Calculated properties

Experiment gives LiTaO3 (R3c) a static permittivity of 46 (single crystal, approximate typical value). Calculations on ferroelectric LiTaO3 (R3c) with PBEsol yield a static dielectric constant of 40.5.
With PBE+D3(BJ), we obtain for neutral antisite Te on the S sublattice (Te_S) (site 1 of 2) in SnSTe (P3m1) (24-atom cell, from the pure elements) a formation energy of 0.57 eV.
With r2SCAN, we obtain for the (110) surface plane of Rb2ClBr (P4/mmm) (8.7 Å film) (remark: doubtful: it includes the strain energy of another functional's geometry) a surface energy of 0.20 J/m2.
With PBEsol, we obtain for Si incorporated on the As sublattice (Si_As) in Ga3As2P (I-4m2) (1 in 10) a theoretical widest gap near the Fermi level of 0.907 eV and a theoretical gap between filled and empty levels of 0.000 eV.
Calculations on a neutral C monovacancy (V_C) (next to 3 C) in SiC (Cm) (30-atom cell) with PBE (remark: doubtful) yield a density of states within about 0.4 eV of the Fermi level of 0.184 states/eV per atom.
Calculations on neutral antisite Li on the vanadium sublattice (Li_V) in Li2VAlO4 (Pmmn) (32-atom cell) with PBEsol yield a theoretical widest gap near the Fermi level of 1.857 eV and a theoretical gap between filled and empty levels of 0.000 eV.
Calculations on Zr4CN (Cmmm) with SevenNet-l3i5 (machine-learned potential) yield a volume of 16.8 Å³/atom.
Calculations on Sn5S7Se3 (Cm) with optB88-vdW (remark: doubtful) yield a hole mass (harmonic mean over directions) of 0.874 m_e.
With LDA, we obtain for a neutral O interstitial in Rb2PtI6 (Fm-3m) (36-atom cell) a net spin moment of the cell of 1.96 μB and a largest spin moment on one atom of 0.940 μB.
Calculations on the neutral Zr self-interstitial (Zr_i) in ZrGeSb (P4/nmm) (24-atom cell, from the pure elements) with PW91 (remark: doubtful: it includes the strain energy of another functional's geometry) yield a formation energy of 2.91 eV.
With LDA, we obtain for a neutral B interstitial in MoN (P63/mmc) (32-atom cell, N-rich) (remark: doubtful: it includes the strain energy of another functional's geometry) a formation energy of 3.37 eV.
With r2SCAN, we obtain for a neutral Nb vacancy (site 1 of 2) in ZrNb3C4 (R-3m) (32-atom cell) a density of states within about 0.4 eV of the Fermi level of 0.283 states/eV per atom.
Calculations on the (100) surface plane of Nb2W3Mo2 (C2/m) (9.9 Å film) with LDA yield a density of states within about 0.2 eV of the Fermi level of 0.765 states/eV per atom.
With PBE, we obtain for the (11-20) surface plane of Al2PAs (R3m) (3.9 Å film) an ionization potential of 6.04 eV.
With MACE-MPA-0 (machine-learned potential), we obtain for the (010) surface plane of IrPtSi2 (P21/m) (7.1 Å film) a surface energy of 1.80 J/m2.
Calculations on the (11-20) surface of In2GaAlO6 (R-3) (7.9 Å film) with PBE (remark: doubtful: it includes the strain energy of another functional's geometry) yield a surface energy of 0.80 J/m2.
With PBEsol, we obtain for Cu incorporated on the Ir sublattice (Cu_Ir) in IrCo3GeSi3 (R3) (1 in 4) a theoretical gap between filled and empty levels of 0.000 eV.
Calculations on YAl2InN4 (P2/m) with LDA yield an electron effective mass of 0.30 m_e.
As measured, CsI (Pm-3m) has an electron affinity of 0.1 eV. Calculations on the (001) surface plane of NaCl-type CsI (15.3 Å film) with LDA yield an electron affinity of 1.32 eV.
Calculations on Li4Zn4As3P (P-43m) with HSE06@PBE yield a theoretical band gap of 1.55 eV.
Calculations on ScAgGe (P31m) with rev-vdW-DF2 yield a density of states within about 0.4 eV of the Fermi level of 0.260 states/eV per atom.
With r2SCAN, we obtain for the (010) surface plane of In2GaAl2P5 (Cm) (6.0 Å film) an electron affinity of 4.86 eV.
With PBEsol, we obtain for the (11-20) surface plane of WMoN2 (P3m1) (5.8 Å film) a mean distance to the nearest neighbour of 1.955 Å, a distance between the film's outermost nuclei of 4.651 Å and a shortest distance between two atoms of 1.916 Å.
Calculations on Cd6MgHg5S6Te6 (P31m) with PBEsol yield an energy of mixing from CdHgSTe and CdMgSTe in the P3m1 structure of 16.78 meV/atom.